Crystal  Space group  Case  Functional  Remark  Result
reaction AlH3(N(CH3)3)* → AlH2(N(CH3)3)* + H* on Ir(111) precovered with 3.1 acac per nm²  -  1.61 nm² cell, acac: acetylacetonate  RPBE//rev-vdW-DF2  a bond is so stretched that an adsorbate may be little more than its pieces; the layer rearranges into a higher form than its reference, and a lower one may exist; an adsorbed state may be short-lived; it may split as it lands; the layer has a lower arrangement that the search missed; the search may have missed a lower arrangement of the layer  E_a from the adsorbed reactant 0.24 eV
α-cristobalite SiO2(101) with single silanols (one OH per surface Si) at 4.9 per nm²  -  reaction O-AlEt2* + OH → O-AlEt(OH)* + Et (ligand's substitution by a radical; following O-H* + AlEt3 → O-AlEt2* + C2H6; the grafted Al is bonded to one O and one OH of the surface), 1.63 nm² supercell  rev-vdW-DF2//r2SCAN+rVV10  not checked against measurements  reaction energy from separated reactants to separated products -2.52 eV; overall reaction energy at the best site found, separated reactants to separated products -2.75 eV; energy change from separated reactants to products still adsorbed on the surface -2.81 eV; desorption energy of the gaseous product 0.29 eV
Si  Fd-3m  W substituting for Si at the 30° Shockley partial, Burgers vector 1/6⟨112⟩, line along ⟨110⟩, glide plane (111), core structure: glide set, with its core atoms paired along the line, one defect per 15.4 Å of line  HSE06 on r2SCAN geometries  not checked against measurements  thermodynamically stable defect charge state at the core, midgap Fermi level 0.00 e; most stable charge state in the bulk with the Fermi level at mid-gap 0.00 e; ε(+1/0) − E_VBM,bulk at the core 0.50 eV; ε(0/-1) − E_VBM,bulk at the core 0.84 eV; charge transition level ε(0/-1) in the bulk, relative to the VBM 1.11 eV
the reaction Cu(Me-amd)* → Cu* + Me-amd* on Al/Cu-terminated η2-CuAl(001) (axes b < c < a)  -  Me-amd: N,N'-dimethylacetamidinate  r2SCAN+rVV10//rev-vdW-DF2  this method puts whole depositions too far uphill  reaction energy with each species adsorbed separately -0.12 eV
8-formula-unit BaZrO3 perovskite supercell with 1 Al substituted for Zr and 1 F for O  -  most stable configuration found, fully relaxed, P4 symmetry, pseudocubic a ≤ b ≤ c  PBEsol  not checked against measurements; its symmetry isn't settled  length of lattice vector a 4.134 Å; b-axis length 4.134 Å; unit-cell edge length c 4.179 Å; V per formula unit 71.41 Å3; average M–X–M angle between connected octahedra 174.3 °
bare β-Si3N4(0001)  -  band of the torsion of CH3 bonded to N (mixed with the skeletal bend at Si bonded to three C and N; one mode per cell) at the reacting site after the step SiMe3(NMe2) → SiMe3* + NMe2*, 1.5 nm² cell  rev-vdW-DF2  such values missed their lab check in r2SCAN+rVV10; the product may have lower forms; less sure, as it couples to atoms that were held  harmonic frequency ω 346 cm-1
amorphous Ga2O3  -  O atom (neighbours Ga at 1.83 Å (which has 4 O), Ga at 1.94 Å (5 O), Ga at 2.09 Å (5 O); 1.63 Å from the defect) at an O vacancy (charge +2; the missing O was bonded to 3 Ga; nearest metals Ga at 1.9 Å, Ga at 1.9 Å, Ga at 2.0 Å, Ga at 3.1 Å and Ga at 3.2 Å)  HSE06 ΔSCF on r2SCAN geometries  not checked against measurements; a learned potential made the glass; without the cell's charged background, about 0.2 eV higher per unit of positive charge  O 1s XPS binding energy shift vs. the mean over O atoms in the defect-free film 0.45 eV
bixbyite In2O3  -  nitrogen interstitial defect, total magnetic moment 0 μB for q = +3 and 1 μB for q = +2  HISS  one vibration describes it poorly; such values missed their lab check  Huang–Rhys S of the final charge state +3 after a vertical transition at the geometry of charge state +2 50; ħΩ (charge +3, +3/+2 configuration coordinate) 28 meV; Huang–Rhys S of the final charge state +2 after a vertical transition at the geometry of charge state +3 36; ħΩ (charge +2, +3/+2 configuration coordinate) 43 meV
bare Ta(110) surface  -  Al atom (in AlCl2; bonded to 2 Cl, and to 3 Ta of the surface) of the adsorbed product of the step AlCl3 → AlCl2* + Cl*, θ = 0.81 nm⁻²  RPBE ΔSCF on r2SCAN+rVV10 geometries  its lab check passed, but had no case like this; its calibration, in a metal, may not carry over; the product may have lower forms  Al 2p3/2 BE (vs. E_F, one-point calibration to experiment) 73.36 eV
tetragonal SrTiO3  I4/mcm  Co on Ti's site, net spin 4 μB at charge -1 and 3 μB at charge -2  DD-r2SCAN + one-dimensional multiphonon theory with HSE06 coupling  a real capture probably passes through an excited state; depends on the cell's size; may include a distortion of the host itself; such values missed their lab check badly, and real capture can be far faster  direct multiphonon electron capture cross-section at 300 K, charge state -1 8e-17 cm²
SiO2 on pseudomorphic Si0.75Ge0.25(001) with the in-plane lattice constant of Si  -  Si dangling bond (backed by two Si and one Ge, a centre of the Pb family) with added Cl near the interface, located in Si0.75Ge0.25, interface 1 at a distance of 0.9 Å  HISS  one site in one model; shallow levels aren't counted; a lower structure may be missing  stable charge from the valence band maximum to the conduction band minimum of Si0.75Ge0.25 0.00 e
substitutional N on an O site with added H near the amorphous SiO2/amorphous InGaZnO4 interface  -  d_int = 1.3 Å (in a-InGaZnO4, from interface #1)  r2SCAN  one site in one model; includes a wider rearrangement of the stack; the passivant doesn't stay bonded at the defect; an unsure charge correction; not checked against measurements  binding energy with respect to atomic H (positive = exothermic binding), q = +3 → +3 3.47 eV
first transition state in the aqueous cleavage of the Si-Si bond of SiH2(OH)-SiH3 (a cluster model of silicon) by OH⁻ with N(CH3)4⁺  -  3 further explicit waters, etchant at 1 mol/L, its parts already together, associative path; at this point: Si-O forms  B3LYP-D4/C-PCM  -  Si–Si distance to the leaving group 2.342 Å; absolute value of the imaginary frequency 118 cm-1; length of the forming Si–O bond 2.456 Å; attack angle relative to the bond to the leaving group 78 °
amorphous phase of In-Ga-Zn-O with 3:1:2 cation stoichiometry  -  In atom (bonded to 5 O; to 6 O without the defect; 2.63 Å from the defect) at an O vacancy (charge +2; the missing O was bonded to 2 In and 1 Zn; nearest metals Zn at 2.2 Å, In at 2.6 Å, In at 2.6 Å, Zn at 2.9 Å and In at 3.1 Å)  r2SCAN  not checked against measurements; a learned potential made the glass; without the cell's charged background, about 0.2 eV higher per unit of positive charge; with the core hole its sign may differ  In 1s XPS binding energy shift (initial-state approximation) referenced to the mean of all In sites in the defect-free film -0.15 eV; initial-state chemical shift of the In 1s XPS binding energy from the same atom's defect-free value 0.28 eV
ZrO2 in the tetragonal P42/nmc structure with Al replacing 6.25% of the cations and H replacing 3.12% of the anions  -  no applied stress, one SQS realization with cell contents Zr30Al2O62H2  LDA  not checked against measurements  ε_∞ (mean) 5.50
H_i near the HfO2/GaN(0001) interface  -  1.2 Å into the GaN from interface 1, the Ga face, (0001), of GaN against HfO2, bonded to 1 N at charge +1, bonded to 1 Ga + 1 Hf at charge -1, Fermi level at the VBM of GaN, against H2 molecules  HSE06  one site in one model; includes a wider rearrangement of the stack; the H stays a proton, with its electrons on the stack's own atoms; not checked against measurements  formation energy, charge state 0 1.74 eV
amorphous phase of In-Ga-Zn-O with 1:4:1 cation stoichiometry  -  O atom (bonded to 1 Ga and 2 Zn; 2.66 Å from the defect) at an O vacancy holding one H (charge -1; as H on metal; the missing O was bonded to 2 Ga and 1 Zn; nearest metals Ga at 1.5 Å, Ga at 1.5 Å, Zn at 2.1 Å, Zn at 3.5 Å and Zn at 3.6 Å)  LAK on r2SCAN geometries  such values missed their lab check; a learned potential made the glass; metals trap two of the electrons, and in HSE06 such forms are almost never as stable as charge +1  electric quadrupole coupling constant C_Q of the O-17 nucleus 2.79 MHz
O on C's site with added H near the interface of SiO2 on 4H-SiC(11-20)  -  2.5 Å into the 4H-SiC from interface 1  TASK  one site in one model; shallow levels aren't counted  equilibrium defect charge at E_F − E_V = 0, referenced to the 4H-SiC valence band 1 e; defect charge state with the Fermi level at the conduction band edge of 4H-SiC -1 e
TiSi  Pnma  He migration by the interstitial mechanism, in the fastest direction, along [010], under 1 bar of He, as if the solution stayed dilute and no compound formed  r2SCAN + harmonic transition-state theory  not checked against measurements  common logarithm of the permeability coefficient in atoms per metre per second at 100 °C -42.3; common logarithm of the permeability coefficient in atoms per metre per second at 400 °C -16.5; common logarithm of the permeability coefficient in atoms per metre per second at 800 °C -4.5
gaseous W(tBu)Cl5  -  name: (tert-butyl)pentachlorotungsten  binary-encounter-Bethe (BEB) theory on G0W0 levels//ωB97X-D3(BJ)  not checked against measurements  peak total electron-impact ionisation cross-section 34.5 Å²; E(σ_max) for electron-impact ionization 69 eV
RuTi  Pm-3m  Nb on Ti's site  optB86b-vdW on r2SCAN geometries  not checked against measurements  solution energy of Nb relative to bulk Nb and bulk Ti 1.00 eV
Si0.5Ge0.5(100)-(2×1), with one H on each dimer atom, then modified (added O: 1.6 per nm²)  -  recoil ejection of SiH from the surface, kick along the outward normal to the group SiH as a whole, which has 2 Si-Ge and 1 Si-O bonds to the surface and whose Si lies 1.36 Å below the highest atom, 1.22 nm² cell at 0 K, one trajectory after a recoil of 11.69 eV  r2SCAN molecular dynamics  -  E_k of SiH normal to the surface (t = 73.93 fs) 0.99 eV; E_k of SiH normal to the surface (t = 94.84 fs) 0.83 eV
ordered Hf0.5Zr0.5O2  Pc  strontium–scandium complex (Sr_Hf–Sc_Hf), ordered phase of the alloy, minimum-energy defect configuration at each q  r2SCAN  the pair may not be bound; not checked against measurements  (-3/-1) transition level above the valence band 0.78 eV; rate of change with pressure of E_T − E_V for the (-1/-3) level 9 meV/GPa; ∂(E_CBM − ε(-1/-3))/∂P 4 meV/GPa
a (001) superlattice of perovskite BaTiO3 and BaSnO3  -  3 and 1 cation planes in turn, stress-free, space group Amm2, pseudocubic axes a ≤ b  PBEsol on r2SCAN+rVV10 geometries  this method missed its lab check  optical dielectric constant along the a axis 5.36; ε^∞_bb 5.36; high-frequency dielectric constant along c 5.67